DFT results

Crystal; Symmetry; expt.; Functional; Result
monoclinic In2AlAs2Bi; Cm; -; DFT (r2SCAN); E_f -0.29 eV atom⁻¹
zinc-blende AlAs; F-43m; shear modulus 44 GPa, Young's modulus 116 GPa, C11 119 GPa (zincblende, 298 K), C12 57.2 GPa (zinc blende, 300 K), C44 59.5 GPa (zinc blende, 300 K); DFT (r2SCAN); "GH 45.19 GPa; E_Hill 113.3 GPa; C11 117.5 GPa; C12 56.01 GPa; C44 58.50 GPa"